DFT results

Compound, Space group, Case, Method, Result
GeMoRu, P6̄m2, "(112̄0) slab, slab thickness = 8.4 Å", r2SCAN+D3(BJ)+SOC, density of electronic states g(E) within roughly 0.2 eV on either side of the Fermi level 0.821 states/eV per atom
Cd₂S₂SeSn, P3m1, -, r2SCAN+D3(BJ), atomic volume 22.2 A^3/atom